Computed values

crystal; symmetry; functional; hole conductivity effective mass (directional harmonic mean) [m_0]
AlBPSb; P3m1, No. 156; PBEsol+SOC; 0.266